Simulation summary

Formula	Symmetry	Method	Remark	Bulk modulus [GPa]
Cs2Po5	C2/m, #12	GGA-PBEsol	-	20
Ca2HgO3	Immm	GGA-PBEsol	-	118
Zr4CSb2As	P-3m1, #164	GGA-PBEsol	-	132
LaYGeSe	R3m, #160	GGA-PBEsol	-	68
Hf3Pb	P63/mmc, #194	SevenNet-0 (machine-learned potential)	doubtful: the cell is unstable against strain in DFT	107
Ir2Rh2Zn2AlIn	P-42m, #111	r²SCAN	-	209
NbV7Pd	Imm2, #44	MACE-MPA-0 (machine-learned potential)	-	181
TiW2Mn	P4/nmm, #129	MACE-MPA-0 (machine-learned potential)	-	252
Ti3VS8	Immm, #71	MACE-MPA-0 (machine-learned potential)	doubtful: the cell is unstable against strain in DFT	76
WGe2	P6222	PET-OMAD-S (machine-learned potential)	-	188
Cd4Hg3ZnS8	Pm, #6	GGA-PBEsol	-	63
CaAg2S2	P-3m1	DFT-LDA	-	78
yttrium tantalate (YTaO4)	I41md, #109	SevenNet-0 (machine-learned potential)	-	171
CoNiPtCu4	C2/c, #15	MACE-MPA-0 (machine-learned potential)	-	159
ZrTi6Sn2Si2	R3m, #160	PET-OMAD-S (machine-learned potential)	-	121
CoPtCu3	Cm, #8	r²SCAN	-	188
Sc4CS3	Cmmm, #65	HISS	-	121
HfNbNiSi2	C2/m, #12	MACE-MPA-0 (machine-learned potential)	-	181
Hf2NbC3	P-3m1, #164	GGA-PBEsol	-	273
VSnGe	P3212, #153	PET-OMat-S (machine-learned potential)	-	121
NiAu8	I4/mmm, #139	MACE-MPA-0 (machine-learned potential)	-	139
MnPtNi4	P2/m, #10	PET-OMat-S (machine-learned potential)	-	164
Na3Bi3ZrS8	R-3m, #166	MACE-MPA-0 (machine-learned potential)	-	36
Fe2Co3Pd3	P3m1, #156	EAM (force field)	-	167